Computed values

DFT-HSE06 gives Cu3In3Te4I4 (space group P-4) a theoretical least direct gap of 1.53 eV.
DFT-HSE06 gives 2H-LiNbS2 (space group P63/mmc) a theoretical least direct gap of 2.02 eV.
DFT-HSE06 gives NaBO2 (space group R-3c) a theoretical least direct gap of 4.86 eV.
DFT-HSE06 gives Na3BN2 (space group P4_2/mnm) a theoretical least direct gap of 3.04 eV.
r²SCAN+rVV10 predicts that Pb6(Te2O6)(TeO3)2Br4 (space group C2/m) has a theoretical least direct gap of 2.99 eV.
DFT-HSE06 predicts that Sc2CrO6 (space group C2/c) has a theoretical least direct gap of 2.72 eV.
DFT-HSE06 gives Rb6ZnS4 (space group P6_3mc) a theoretical least direct gap of 2.75 eV.
DFT-HSE06 gives C3N4 (tricarbon tetranitride) (space group P-6m2) a theoretical least direct gap of 2.85 eV.